{"compound": "Nb₆InGa", "space_group": "Pm-3", "method": "r²SCAN", "remark": "doubtful: the cell's symmetry or starting geometry may have kept it from a lower structure", "density of states within about 0.2 eV of the Fermi energy [states/eV per atom]": 1.389}
{"compound": "Tl₂MnF₅", "space_group": "P4/mmm", "method": "PBEsol", "density of states within about 0.2 eV of the Fermi energy [states/eV per atom]": 0.192, "spin polarization P close to the Fermi level [%]": 100, "largest on-site spin moment [μ_B]": 3.633}
{"compound": "NbCu₂", "space_group": "I4/mmm", "method": "HSE06", "density of states within about 0.2 eV of the Fermi energy [states/eV per atom]": 0.589, "mean magnitude of the group velocity on the Fermi surface [10⁵ m/s]": 6.402, "G_H [GPa]": 42.24, "E_Hill [GPa]": 115.8, "elastic stiffness constant C11 [GPa]": 202.6, "elastic stiffness constant C12 [GPa]": 135.9}
{"compound": "AgCu₇", "space_group": "P-6m2", "system": "P = 12 GPa", "method": "vdW-DF", "density of states within about 0.2 eV of the Fermi energy [states/eV per atom]": 0.287}